{"compound": "K2TlZn6Sc3O12", "space_group": "C2/m", "method": "r²SCAN", "magnetization M [μB/atom]": 0.0}